HSE06 hybrid DFT gives substitutional phosphorus on the nitrogen site paired with a nitrogen vacancy in hexagonal gallium nitride (charge 0, spin 1/2, about Cs symmetry, nucleus: Ga with 4 N at 1.94 to 1.96 Å, 5.57 Å from the atom with the most spin, mean of 2 alike) (remark: the isotropic part lacks core polarization) a principal ⁶⁹Ga hyperfine value (smallest in size) of 33.9 MHz, a principal ⁶⁹Ga hyperfine value (middle in size) of 34.1 MHz and a principal ⁶⁹Ga hyperfine value (largest in size) of 39.3 MHz.
HSE06 hybrid DFT gives substitutional chromium on the gallium site in monoclinic gallium oxide (charge 0, spin 3/2, on the Ga site with 6 O at a mean 2.00 Å, about Cs symmetry, nucleus: Ga with 4 O at 1.83 to 1.86 Å, 3.3 Å from the atom with the most spin) (remark: the isotropic part lacks core polarization) a principal ⁶⁹Ga hyperfine value (smallest in size) of 8.08 MHz, a principal ⁶⁹Ga hyperfine value (middle in size) of 8.09 MHz and a principal ⁶⁹Ga hyperfine value (largest in size) of 10.4 MHz.